Computed values

amorphous InZnO_x (In/Zn = 1/3), O atom (neighbours In at 2.11 Å (which has 5 O), Zn at 2.12 Å (4 O), In at 2.17 Å (5 O), In at 2.20 Å (6 O); 2.89 Å from the defect) at an O vacancy (charge +1; the missing O was bonded to 2 In and 2 Zn; nearest metals In at 2.0 Å, Zn at 2.4 Å, In at 2.5 Å, Zn at 2.7 Å and Zn at 2.8 Å) | DFT (r2SCAN) (remark: a learned potential made the glass; it may ionize in a larger cell; this form is never the stable one in HSE06) | s-like net spin within the atom's PAW radius 0.007 electrons | p-orbital spin population in the atom's PAW sphere 0.049 electrons
amorphous indium gallium zinc oxide with an atomic ratio of In:Ga:Zn = 2:3:1, Zn atom (bonded to 4 O; 2.28 Å from the defect) at interstitial H (charge -1; as H on metal; nearest metals Zn at 1.6 Å, Ga at 1.9 Å, Zn at 2.3 Å, Ga at 2.8 Å and Ga at 3.0 Å) | HSE06 on r2SCAN geometries (remark: such values missed their lab check; a learned potential made the glass; usually not the lowest form at this charge) | ⁶⁷Zn C_Q 27.0 MHz
disilicon dinitride oxide [Cmc2₁], K in an interstitial position (Kᵢ) | hybrid DFT (HSE06) (remark: this charge state isn't settled) | minimum K–O interatomic distance in charge state -1 2.45 Å | minimum K–O interatomic distance in charge state -2 2.46 Å
Cu [Fm-3m], solute W on the (111) surface, unreconstructed, with the B step (close-packed, with a triangular microfacet), on the vicinal (332) surface with terraces 11.7 Å wide, one W per 7.6 Å of step, with W in place of a step-edge Cu atom | DFT-PBEsol | vertical distance above the unrelaxed step edge -0.11 Å | lateral offset from the unrelaxed step edge toward the lower terrace -0.06 Å | shortest W-Cu interatomic distance 2.45 Å
silicon-I, vacancy-vacancy pair (V_{Si}–V_{Si}), charge +1, spin 1/2, about C2h symmetry, nucleus: Si with 4 Si at 2.36 Å, 5.88 Å from the atom with the most spin, mean of 2 alike | PBEsol on HSE06 geometries (remark: the ground state is unsure; not the lowest state that a search found) | N↑ − N↓ in the atom's Voronoi cell 0.009 electrons
the gas-phase ion-pair formation e⁻ + MoCp2Br → MoCp2⁺ + Br⁻ + e⁻ | PBE0-D3(BJ)//ωB97X-D3(BJ) (remark: not checked against measurements) | thermodynamic threshold energy at 0 K 5.49 eV
Ta-doped 180° (100) domain wall (Ta on the Hf site) in the polar orthorhombic Pca2_1 phase of HfO₂, with the tetragonal pattern kept and the polar layers in register, charge +1, defect at (0, 0, 0) of the non-polar parent's cell, one defect per 51 Å² of wall | r2SCAN on r2SCAN+rVV10 geometries (remark: not checked against measurements; the fixed cell favours places midway through a step; uncorrected for its images' field, which can attract the wall) | trapping energy of the defect at the domain wall, positive if attractive 0.066 eV
α-cristobalite SiO₂ (101) with silanol number α_OH = 4.9 nm⁻² (single silanols), C atom (in CH3O3S; bonded to 3 H and S) of the adsorbed product of the step OH* + MeSO3H → O3SMe* + H2O, coverage 0.61 per nm² | r2SCAN ΔSCF on r2SCAN+rVV10 geometries (remark: not checked against measurements; the product may have lower forms) | C 1s binding energy shift with respect to C bound to 3 H and one S in gaseous methanesulfonic acid -0.35 eV | initial-state part of the C 1s shift (relative to C bonded to 3 H and S in gaseous MeSO3H) 0.34 eV | final-state (screening) part of the C 1s shift (relative to C bonded to 3 H and S in gaseous MeSO3H) -0.69 eV